DFT results

According to rev-vdW-DF2, Sc2Pd2Sn(100) in P4/mbm (15.0 Å thin film) has a work function of 3.72 eV.

According to r2SCAN, the (101) surface of Hf3Zn2 in P4/mmm (9.5 Å film) has a density of states within about 0.2 eV of the Fermi level of 0.782 states/eV per atom.

At the rev-vdW-DF2 level, an Au dopant on an As site (Au_As) (6-fold site) in alpha-arsenic telluride in C2/m (on 1 of 12 sublattice sites) shows a calculated gap between filled and empty levels of 0.000 eV.

According to MS0, a sheet of Mo2ReS4Se2 in Cm (2 layers) has a work function of 4.11 eV.

According to PBEsol, Al2GeO5 in Pnnm has an onset of strong absorption (10 per μm) of 5.317 eV, a reflectance at 589 nm of 8.060 %, a refractive index at 589 nm of 1.793, an extinction coefficient at 589 nm of 0.000, a refractive index at 193 nm of 2.057 and an extinction coefficient at 193 nm of 0.366.

At the PET-OMat-S (machine-learned potential) level, a Sn dopant on a S site (Sn_S) in cooperite (platinum(II) sulfide) (on 1 of 16 sublattice sites) shows a substitution energy of 2.32 eV.

At the PBEsol level, a Pb dopant on a Sr site (Pb_Sr) in tetragonal SrCuO2 (on 1 of 8 sublattice sites) shows a density of states within about 0.4 eV of the Fermi level of 0.266 states/eV per atom.

At the HSE06 level, Li2LaYTe4 in P2/m shows a calculated widest gap near the Fermi level of 1.588 eV and a calculated gap between filled and empty levels of 1.588 eV.

At the r2SCAN+SOC level, TiMoAlC in P63mc shows a density of states within about 0.2 eV of the Fermi level of 0.437 states/eV per atom.

According to HSE06, Ti5In2Bi(100) in I4/mmm (10.4 Å thin film) has a calculated band gap of 0.00 eV.

According to PBEsol, Ag2Nb3Se6Te in Amm2 has a formation energy of -0.67 eV per atom.

At the r2SCAN level, Si substituting for C in Ta3AlC2 in P63/mmc (1 in 16) shows a density of states within about 0.4 eV of the Fermi level of 0.200 states/eV per atom.